At the PBEsol+DMFT level, La2 Ni1 O4 in No. 139 (+3% uniaxial strain parallel to [001]) (remark: not the ground state) shows a largest local d moment surviving at long times in the paramagnet of 1.821 μB and a max. d-shell μ_inst of 1.877 μB.
According to evGW0@r2SCAN, In2Al3NP4 in R3m (on the lattice of Ga2Al3NP4) has a calculated direct gap Eg,dir of 0.771 eV.
According to PET-MAD-S 1.6 (machine-learned potential), Hg4 Mg1 S4 Se1 in No. 44 (remark: without LO-TO splitting) has an ω_max(Γ) of 343 cm-1.
At the DFT (PBEsol) level, Pd1 Si2 in No. 225 (remark: without LO-TO splitting) shows an ω_max(Γ) of 271 cm-1.